First-principles data

r²SCAN+rVV10 with HSE06 band edges gives Nb(100)/PbI₂ monolayer (remark: the sheet didn't stay whole; this method failed a lab check: a barrier's change between two contacts, against spectra) a Φ_Bn of 0.885 eV.

r²SCAN+rVV10 with HSE06 band edges predicts that I41md TaAs(103) on P21/m Bi2In4S9(100) (remark: this method failed a lab check: a barrier's change between two metals on one substrate) has a Φ_Bn of 0.11 eV.

r²SCAN+rVV10 with HSE06 band edges gives Nb(110)/orthorhombic perovskite-structured LaInO₃(010) (remark: the interface didn't stay intact) a Φ_Bn of 0.75 eV.

r²SCAN+rVV10 with HSE06 band edges gives a NbSe₃(001) contact to ZnSnAs₂(110) (remark: this method failed a lab check: a barrier's change between two metals on one substrate) a Φ_Bn of 0.26 eV and a Φ_Bp of 0.38 eV.

r²SCAN+rVV10 with HSE06 band edges predicts that a NiGe(001) contact to Bi₄Si₃O₁₂(100) (remark: this method failed a lab check: a barrier's change between two metals on one substrate) has a Φ_Bn of 1.85 eV.

r²SCAN+rVV10 with HSE06 band edges predicts that a Ti₂GaC(0001) contact to K₃Bi(0001) (remark: this method failed a lab check: a barrier's change between two metals on one substrate) has a Φ_Bn of -0.22 eV and a Φ_Bp of 0.28 eV.

r²SCAN+rVV10 with HSE06 band edges predicts that TiN(110)/BiOCl monolayer (remark: the sheet didn't stay whole; this method failed a lab check: a barrier's change between two contacts, against spectra) has a Φ_Bn of -0.175 eV.

r²SCAN with HSE06 band edges predicts that Ga₂AsSb(110) covered by TaCr₂ (remark: this method failed its lab check) has a Φ_Bn of 0.06 eV and a Φ_Bp of 0.35 eV.

r²SCAN+rVV10 with HSE06 band edges predicts that a W₂C(010) contact to AlF₃(011̄2) (remark: this method failed a lab check: a barrier's change between two metals on one substrate) has a Φ_Bn of 3.13 eV and a Φ_Bp of 7.62 eV.

r²SCAN+rVV10 with HSE06 band edges predicts that a TaC(100) contact to Ge₄As₂Te₇(0001) (remark: this method failed a lab check: a barrier's change between two metals on one substrate) has a Φ_Bn of -0.09 eV.

r²SCAN+rVV10 with HSE06 band edges gives Sb(011̄2)/Bi₂Te₃ monolayer (remark: this method failed a lab check: a barrier's change between two contacts, against spectra) a Φ_Bn of -0.732 eV and a Φ_Bp of 1.17 eV.

r²SCAN+rVV10 with HSE06 band edges gives TiC(100)/BiOCl monolayer (remark: this method failed a lab check: a barrier's change between two contacts, against spectra) a Φ_Bn of -0.204 eV.

r²SCAN with HSE06 band edges predicts that 6H-SiC(0001) covered by NbIr (remark: this method failed its lab check) has a Φ_Bn of 0.91 eV and a Φ_Bp of 2.00 eV.

r²SCAN with HSE06 band edges gives β-Ga₂O₃(100) covered by CrSi (remark: this method failed its lab check) a Φ_Bn of 0.86 eV and a Φ_Bp of 3.33 eV.

r²SCAN with hybrid band edges gives the interface between a-Al₀.₆Nb₀.₄O₁.₉ and 4H-SiC (remark: a learned potential made the glass; this method failed a lab check: barrier for electrons) an electron tunneling barrier of -0.054 eV.

r²SCAN+rVV10 with HSE06 band edges predicts that monolayer PbI2 on VSe2 (remark: this method failed a lab check: a barrier's change between two contacts, against spectra) has a Φ_Bn of 0.847 eV.